First-principles data

We ran CCSD(T)//ωB97X-D3(BJ) on dissociative electron ionisation of isolated Mg(SH)2 (products: Mg(SH), SH⁺, 2 e⁻) (remark: not checked against measurements) and found that its thermodynamic energy threshold E_thr at 0 K is 13.93 eV.
We ran ωB97M-V//ωB97X-D3(BJ) on the gas-phase dissociative electron attachment e⁻ + BS → B⁻ + S (remark: not checked against measurements) and found that its thermodynamic energy threshold E_thr at 0 K is 5.41 eV.
When the gas-phase dissociative ionization e⁻ + V(NMe2) → V + NMe2⁺ + 2 e⁻ is calculated with PBE0-D3(BJ)//ωB97X-D3(BJ) (remark: not checked against measurements; a ground state's spin is unsure; the ion is taken intact, though it has a lower isomer), the thermodynamic energy threshold E_thr at 0 K is 11.99 eV.
We ran B2GP-PLYP-D3(BJ)//ωB97X-D3(BJ) on the gas-phase dissociative ionization e⁻ + Sb(NMe2)2 → Sb(NMe2)⁺ + NMe2 + 2 e⁻ (remark: not checked against measurements; spin-contaminated) and found that its thermodynamic energy threshold E_thr at 0 K is 8.94 eV.
We ran r²SCAN-D4//ωB97X-D3(BJ) on the gas-phase dissociative ionization e⁻ + GeMe3(NHtBu) → GeMe3 + NHtBu⁺ (rearranged) + 2 e⁻ (remark: not checked against measurements) and found that its thermodynamic energy threshold E_thr at 0 K is 8.28 eV.
When dissociative electron attachment to gas-phase SiF3(NCO) forming NCO⁻ and SiF3 is calculated with ωB97M-V//ωB97X-D3(BJ) (remark: not checked against measurements), the thermodynamic energy threshold E_thr at 0 K is 2.04 eV.
We ran r²SCAN-D4//ωB97X-D3(BJ) on the gas-phase dissociative electron attachment e⁻ + GaH(OMe)2 → Ga(OMe)2 + H⁻ (remark: not checked against measurements) and found that its thermodynamic energy threshold E_thr at 0 K is 2.56 eV.
We ran CCSD(T)//ωB97X-D3(BJ) on the gas-phase dissociative ionization e⁻ + CrS3 → CrS2⁺ (rearranged) + S + 2 e⁻ (remark: not checked against measurements; a large triples correction) and found that its thermodynamic energy threshold E_thr at 0 K is 10.35 eV.
We ran B2GP-PLYP-D3(BJ)//ωB97X-D3(BJ) on the gas-phase dissociative electron attachment e⁻ + InCl2(dmp) → InCl(dmp) + Cl⁻ (dmp: 3-dimethylaminopropyl) (remark: not checked against measurements) and found that its thermodynamic energy threshold E_thr at 0 K is 0.69 eV.
When the gas-phase dissociative ionization e⁻ + SiH3CH2SiH2Me → SiH3CH2SiH2⁺ (rearranged) + CH3 + 2 e⁻ (parent molecule: 1,3-disilabutane) is calculated with r²SCAN-D4//ωB97X-D3(BJ) (remark: not checked against measurements), the thermodynamic energy threshold E_thr at 0 K is 10.19 eV.
We ran PBE0-D3(BJ)//ωB97X-D3(BJ) on the gas-phase dissociative electron attachment e⁻ + ZnMe(NMe2) → Zn(NMe2) + CH3⁻ (remark: not checked against measurements) and found that its thermodynamic energy threshold E_thr at 0 K is 3.21 eV.
We ran r²SCAN-D4//ωB97X-D3(BJ) on the gas-phase dissociative ionization e⁻ + BMe(OEt) → BMe + OEt⁺ (rearranged) + 2 e⁻ (remark: not checked against measurements) and found that its thermodynamic energy threshold E_thr at 0 K is 11.29 eV.
When the gas-phase dissociative ionization e⁻ + Zn(SMe)2 → Zn(SMe)⁺ + SMe + 2 e⁻ is calculated with PBE0-D3(BJ)//ωB97X-D3(BJ) (remark: not checked against measurements), the thermodynamic energy threshold E_thr at 0 K is 10.99 eV.
We ran CCSD(T)//ωB97X-D3(BJ) on the gas-phase dissociative electron attachment e⁻ + H2NCH2CH2NH2 → NH2CHCH2NH2 + H⁻ (parent molecule: ethylenediamine) (remark: not checked against measurements) and found that its thermodynamic energy threshold E_thr at 0 K is 3.14 eV.
When the gas-phase dissociative ionization e⁻ + CuH(vtms) → CuH + SiMe3(vinyl)⁺ + 2 e⁻ (vtms: vinyltrimethylsilane) is calculated with B2GP-PLYP-D3(BJ)//ωB97X-D3(BJ) (remark: not checked against measurements), the thermodynamic energy threshold E_thr at 0 K is 10.52 eV.
We ran r²SCAN-D4//ωB97X-D3(BJ) on the gas-phase dissociative ionization e⁻ + HfCpMe → HfMe⁺ + Cp + 2 e⁻ (remark: not checked against measurements) and found that its thermodynamic energy threshold E_thr at 0 K is 10.67 eV.
When the gas-phase dissociative electron attachment e⁻ + ZrCl3(acac) → ZrCl3⁻ + acac (acac: acetylacetonato) is calculated with r²SCAN-D4//ωB97X-D3(BJ) (remark: not checked against measurements; a ground state's spin is unsure), the thermodynamic energy threshold E_thr at 0 K is 3.82 eV.
When the gas-phase dissociative electron attachment e⁻ + n-Si4H10 → SiH3SiH2SiH2⁻ + SiH3 (parent molecule: tetrasilane) is calculated with CCSD(T)//ωB97X-D3(BJ) (remark: not checked against measurements), the thermodynamic energy threshold E_thr at 0 K is 1.17 eV.
We ran ωB97M-V//ωB97X-D3(BJ) on the gas-phase ion-pair formation e⁻ + SiPhCl3 → SiPhCl2⁺ + Cl⁻ + e⁻ (remark: not checked against measurements) and found that its thermodynamic energy threshold E_thr at 0 K is 7.92 eV.
When the gas-phase DEA reaction e⁻ + AgS → Ag + S⁻ is calculated with ωB97M-V//ωB97X-D3(BJ) (remark: not checked against measurements), the thermodynamic energy threshold E_thr at 0 K is 0.28 eV.
We ran ωB97M-V//ωB97X-D3(BJ) on dissociative ionization of gaseous ZnBr by electron impact to form Zn⁺ + Br + 2 e⁻ (remark: not checked against measurements) and found that its thermodynamic energy threshold E_thr at 0 K is 10.98 eV.
We ran r²SCAN-D4//ωB97X-D3(BJ) on the gas-phase dissociative electron attachment e⁻ + Si(OH)4 → Si(OH)3⁻ + OH (remark: not checked against measurements) and found that its thermodynamic energy threshold E_thr at 0 K is 4.51 eV.
When the gas-phase ion-pair formation e⁻ + SiBr(NMe2) → Si(NMe2)⁺ + Br⁻ + e⁻ is calculated with ωB97M-V//ωB97X-D3(BJ) (remark: not checked against measurements), the thermodynamic energy threshold E_thr at 0 K is 6.83 eV.
When the F⁻ + CoF(NH2)⁺ ion-pair channel of gas-phase CoF2(NH2) under electron impact is calculated with PBE0-D3(BJ)//ωB97X-D3(BJ) (remark: not checked against measurements; a ground state's spin is unsure), the thermodynamic energy threshold E_thr at 0 K is 9.33 eV.
When gas-phase negative ion formation via e⁻ + MoCl3(NH2) → MoCl2(NH2)⁻ + Cl is calculated with PBE0-D3(BJ)//ωB97X-D3(BJ) (remark: not checked against measurements), the thermodynamic energy threshold E_thr at 0 K is 1.92 eV.
When the gas-phase dissociative electron attachment e⁻ + AlMe(PH3) → Al(PH3) + CH3⁻ is calculated with r²SCAN-D4//ωB97X-D3(BJ) (remark: not checked against measurements), the thermodynamic energy threshold E_thr at 0 K is 2.62 eV.
When the gas-phase dissociative ionization e⁻ + Ti(NMe2)2(OH)2 → Ti(NMe2)2(OH)⁺ + OH + 2 e⁻ is calculated with B2GP-PLYP-D3(BJ)//ωB97X-D3(BJ) (remark: not checked against measurements), the thermodynamic energy threshold E_thr at 0 K is 10.72 eV.
When the gas-phase EI fragmentation WF2Cl3 + e⁻ → [WF2Cl2]⁺ + Cl + 2e⁻ is calculated with B2GP-PLYP-D3(BJ)//ωB97X-D3(BJ) (remark: not checked against measurements), the thermodynamic energy threshold E_thr at 0 K is 11.54 eV.
We ran PBE0-D3(BJ)//ωB97X-D3(BJ) on e + ZrCl3(NSi2H6) → NSi2H6 + ZrCl3+ + 2e (dissociative ionization, gas phase) (remark: not checked against measurements) and found that its thermodynamic energy threshold E_thr at 0 K is 12.35 eV.
We ran CCSD(T)//ωB97X-D3(BJ) on the gas-phase dissociative ionization e⁻ + AlHMeCl → AlHMe⁺ + Cl + 2 e⁻ (remark: not checked against measurements) and found that its thermodynamic energy threshold E_thr at 0 K is 11.81 eV.
When the gas-phase ion-pair formation e⁻ + Hf(SiH3)(OMe)3 → Hf(OMe)3⁺ + SiH3⁻ + e⁻ is calculated with r²SCAN-D4//ωB97X-D3(BJ) (remark: not checked against measurements), the thermodynamic energy threshold E_thr at 0 K is 7.44 eV.
When the gas-phase dissociative electron attachment e⁻ + VO(OiPr)3 → VO(OiPr)2⁻ + OiPr is calculated with B2GP-PLYP-D3(BJ)//ωB97X-D3(BJ) (remark: not checked against measurements), the thermodynamic energy threshold E_thr at 0 K is 3.36 eV.